α-quartz SiO2(0001) with a geminal silanol density of 9.7 nm⁻², etch step (*O)SiCl3 + HF(g) → *OH + SiCl3F(g) (HF breaking the last Si-O back bond; once the site has reacted with 1 HCl), supercell cross-section 1.44 nm²; transition-state theory on HSE06-D3(BJ)//r²SCAN+rVV10 (remark: r2SCAN+rVV10 missed its lab check on barriers; a higher saddle may lie on the way); log10 of the rate of crossing the barrier in s⁻¹ (from the gas at 1 Torr, per free site, 25 °C) -14.6; log10 of the rate of crossing the barrier in s⁻¹ (from the gas at 1 Torr, per free site, 250 °C) -7.4; log10 of the rate of crossing the barrier in s⁻¹ (from the gas at 1 Torr, per free site, 600 °C) -3.5; log10 of the rate constant of crossing the barrier in s⁻¹ (from the adsorbed state, 25 °C) -11.3; log10 of the rate constant of crossing the barrier in s⁻¹ (from the adsorbed state, 250 °C) -1.5; log10 of the rate constant of crossing the barrier in s⁻¹ (from the adsorbed state, 600 °C) 3.7